Cd4MgSe5 (space group I-4), interstitial nickel atom by the study of a defect (r2SCAN+rVV10, against HSE06's band edges) → energy of formation of the defect with the Fermi energy at the gap centre, in the growth limit that favours it 1.32 eV, formation energy of the interstitial with the Fermi level at midgap, referenced to the pure element 1.32 eV
TaZn2N3 (space group Cmc2_1), interstitial iron atom by the study of a defect (r2SCAN, against HSE06's band edges) → energy of formation of the defect with the Fermi energy at the gap centre, in the growth limit that favours it 2.95 eV, formation energy of the interstitial with the Fermi level at midgap, referenced to the pure element 2.82 eV
Ti4Ca3SrO12 (space group Pm), interstitial oxygen by the study of a defect (r2SCAN, against HSE06's band edges) → energy of formation of the defect with the Fermi energy at the gap centre, in the growth limit that favours it 2.70 eV, formation energy of the interstitial with the Fermi level at midgap, referenced to the pure element 1.60 eV
HgAg2SiTe2Se2 (space group C2), indium dopant on a silicon site by the study of a defect (r2SCAN+rVV10, against HSE06's band edges) → energy of formation of the defect with the Fermi energy at the gap centre, in the growth limit that favours it 0.27 eV
ZnTe (space group P6_422), bismuth dopant on a tellurium site by the study of a defect (r2SCAN+rVV10, against HSE06's band edges) → energy of formation of the defect with the Fermi energy at the gap centre, in the growth limit that favours it 0.70 eV
GaMg2SbN4 (space group Pmn2_1), manganese dopant on a magnesium site by the study of a defect (r2SCAN, against HSE06's band edges) → energy of formation of the defect with the Fermi energy at the gap centre, in the growth limit that favours it 1.52 eV
wolframite-type MoMgO4 (space group P2/c), interstitial nickel atom by the study of a defect (r2SCAN, against HSE06's band edges) → energy of formation of the defect with the Fermi energy at the gap centre, in the growth limit that favours it -0.95 eV, formation energy of the interstitial with the Fermi level at midgap, referenced to the pure element -0.95 eV
Ga2SiSe (space group I-42d), interstitial nickel atom by the study of a defect (r2SCAN, against HSE06's band edges) → energy of formation of the defect with the Fermi energy at the gap centre, in the growth limit that favours it 2.36 eV, formation energy of the interstitial with the Fermi level at midgap, referenced to the pure element 1.22 eV
Nb3GaO9 (space group Pmc2_1), interstitial zinc atom by the study of a defect (r2SCAN, against HSE06's band edges, with one trapped carrier's self-interaction removed) → energy of formation of the defect with the Fermi energy at the gap centre, in the growth limit that favours it -2.48 eV, formation energy of the interstitial with the Fermi level at midgap, referenced to the pure element -2.91 eV
InCdPS (space group R3m), vanadium dopant on an indium site by the study of a defect (r2SCAN+rVV10, against HSE06's band edges) → energy of formation of the defect with the Fermi energy at the gap centre, in the growth limit that favours it 1.35 eV
BeZn3Se4 (space group P-43m), copper dopant on a beryllium site by the study of a defect (r2SCAN, against HSE06's band edges, with one trapped carrier's self-interaction removed) → energy of formation of the defect with the Fermi energy at the gap centre, in the growth limit that favours it -0.16 eV
Mo4Y2O15 (space group P2_1/c), vanadium dopant on an yttrium site by the study of a defect (r2SCAN, against HSE06's band edges) → energy of formation of the defect with the Fermi energy at the gap centre, in the growth limit that favours it 1.68 eV